- U2CaSrO8 (space group C2/m): r²SCAN net magnetic moment 0.00 μB/atom
- KAg3Se2 (space group Fd-3m): r²SCAN net magnetic moment 0.00 μB/atom
- Cd12Hg2Au6Pd5Rh2 (space group Cmmm): GGA-PBEsol net magnetic moment 0.00 μB/atom
- W2Ta2Hf3B6C4 (space group P-6m2): r²SCAN net magnetic moment 0.00 μB/atom
- ReB (space group P-6m2): r²SCAN net magnetic moment 0.00 μB/atom
- Pt2NiCr (space group P4/mmm): r²SCAN net magnetic moment 0.97 μB/atom
- HfBaSi3O9 (space group P321): r²SCAN net magnetic moment 0.00 μB/atom
- W2InCsO8 (space group P-3m1): r²SCAN net magnetic moment 0.00 μB/atom
- Pt3Pr (space group Pm-3m): r²SCAN (remark: 4f moments left out) net magnetic moment 0.00 μB/atom
- MoNbO4 (space group P2/c): r²SCAN net magnetic moment 0.00 μB/atom
- Zn3NiMo6N2 (space group P1): r²SCAN net magnetic moment 0.00 μB/atom
- RbZr2N3 (space group I4/mmm): r2SCANh net magnetic moment 0.00 μB/atom
- TiHfGa4Ba8Te2O24 (space group R-3m): r²SCAN net magnetic moment 0.00 μB/atom
- MoO5P (space group P4/n): r²SCAN net magnetic moment 0.00 μB/atom
- CrTlGeSeS3 (space group P21/m): r²SCAN (remark: the magnetic order is undecided) net magnetic moment 0.43 μB/atom
- MnBi26LaSe18S3 (space group R3): r2SCAN+rVV10 (remark: the magnetic order is undecided) net magnetic moment 0.10 μB/atom
- Al3ZnGeN5 (space group Cm): BEEF-vdW net magnetic moment 0.00 μB/atom
- Zn16Mg15BaTe32 (space group F222): HSEsol net magnetic moment 0.00 μB/atom
- Hg5Rh2As4 (space group P4/mnc): r2SCAN+rVV10 net magnetic moment 0.00 μB/atom
- CdLi2SiO4 (space group Pmn21): r²SCAN net magnetic moment 0.00 μB/atom
- Ca2NBr (space group R-3m): r²SCAN net magnetic moment 0.00 μB/atom
- V4Bi2O13 (space group Cmc21): r2SCAN+rVV10 net magnetic moment 0.00 μB/atom
- TcLi47O23N (space group Pm): PBE0 (remark: the magnetic order is undecided) net magnetic moment 0.04 μB/atom
- L1₁-ordered CuPt: r²SCAN net magnetic moment 0.00 μB/atom
- Al11In3O18 (space group R32): r2SCAN+rVV10 net magnetic moment 0.00 μB/atom
- Cu21Mn3Si3O32P5 (space group P1): r²SCAN net magnetic moment 0.00 μB/atom
- Bi2Sr4O (space group P4/nmm): SCAN net magnetic moment 0.00 μB/atom
- Zr3Hf4BiO16 (space group P1): r²SCAN net magnetic moment 0.00 μB/atom
- RbLiHfO3 (space group C2/c): r²SCAN net magnetic moment 0.00 μB/atom
- SrH2S3 (space group P21): r2SCAN+rVV10 net magnetic moment 0.00 μB/atom
- Hf2GeSb (space group Cmcm): r²SCAN net magnetic moment 0.00 μB/atom
- ZnPt8K2 (space group R-3m): r²SCAN net magnetic moment 0.00 μB/atom